First-principles data

Ir2RhPt (P4/mmm), neutral Pt-on-Rh antisite, 32-atom cell
functional: HSE12s
density of states within about 0.4 eV of the Fermi energy: 0.997 states/eV per atom

scandium hafnium nitride (ScHf<sub>5</sub>N<sub>5</sub>) (P-1)
functional: vdW-DF-cx
density of states within about 0.4 eV of the Fermi energy: 0.322 states/eV per atom

hafnium titanium molybdenum nitride (HfTiMo<sub>2</sub>N<sub>2</sub>) (Pm), neutral antisite molybdenum on the hafnium sublattice (MoHf), 24-atom cell
functional: DFT (r2SCAN)
density of states within about 0.4 eV of the Fermi energy: 0.492 states/eV per atom

intermetallic FeCoGa (I4mm), neutral antisite iron on the cobalt sublattice (FeCo), 27-atom cell
functional: DFT (r2SCAN)
density of states within about 0.4 eV of the Fermi energy: 0.586 states/eV per atom
spin polarization around the Fermi energy: -51.86 %
total spin magnetic moment of the cell: 39.79 μ_B
largest on-site spin moment: 2.878 μ_B

intermetallic NbRuNiAl (F-43m), gold atom occupying a ruthenium lattice site (AuRu), 1 in 8
functional: BEEF-vdW
density of states within about 0.4 eV of the Fermi energy: 0.890 states/eV per atom

Pt3In2 (P63/mmc), Ge substituting for Pt, 1 in 24
functional: r2SCAN+D3(BJ)
density of states within about 0.4 eV of the Fermi energy: 0.265 states/eV per atom

intermetallic Ca<sub>4</sub>Pd<sub>2</sub>Au (R-3m), neutral missing palladium atom (VPd), 28-atom cell
functional: DFT-PBEsol
density of states within about 0.4 eV of the Fermi energy: 0.554 states/eV per atom

intermetallic Mg<sub>4</sub>NiZn (Fmmm), gallium atom occupying a zinc lattice site (GaZn), 1 in 4
functional: DFT-PBEsol
density of states within about 0.4 eV of the Fermi energy: 0.406 states/eV per atom

RuFeIrSi (F-43m)
functional: DFT-PBEsol
density of states within about 0.4 eV of the Fermi energy: 0.763 states/eV per atom
spin polarization around the Fermi energy: -46.62 %
largest on-site spin moment: 3.005 μ_B

Fe2Si (P-3m1)
functional: BEEF-vdW
density of states within about 0.4 eV of the Fermi energy: 0.621 states/eV per atom
spin polarization around the Fermi energy: 28.74 %
largest on-site spin moment: 2.553 μ_B

Pt5Cu6Zn (Immm)
functional: r2SCAN+D3(BJ)+SOC
density of states within about 0.4 eV of the Fermi energy: 0.590 states/eV per atom

platinum palladium fluoride (PtPdF<sub>5</sub>) (C2/c)
functional: hybrid DFT (HSE06)
remark: doubtful: a missing or small moment may come from starting with too little spin, or none
density of states within about 0.4 eV of the Fermi energy: 0.357 states/eV per atom